Simulation summary

Within r²SCAN+rVV10, a rhombohedral NaHoS2(10-14)/orthorhombic Ag2BaSnSe4(100) stack, coincidence cell 2 is found to have an ideal work of separation (W_sep) of 0.369 J/m², a closest atomic contact across the interface of 2.93 Å and an interfacial dipole of -0.496 eV. the Ni(111)–ZrO2(101) (tetragonal zirconia type) interface was studied in r²SCAN+rVV10 (remark: this method failed a lab check: a work of adhesion's change between two substrates), where its separation work equals 1.47 J/m², its work of adhesion Wad (at most 2γ_metal) equals 1.47 J/m² and its Young–Dupré contact angle equals 114 degrees. Experiment gives Ni on ZrO2 a work of adhesion of 0.9 J/m² (liquid metal).